DFT results

Within r2SCAN with HSE06 band edges, H in an interstitial position (Hᵢ) in tetragonal BaZrN₂ (space group P4/nmm) is found to have a (+1/-1) transition level above the valence band of 1.93 eV and a (+1/-1) transition level below the conduction band of 0.14 eV.
Within HSE06, diffusion of interstitial Cu in Al₂O₃ (corundum, singly positive) (remark: this method missed its lab check) is found to have a migration barrier in the (0 0 1) plane of 1.87 eV.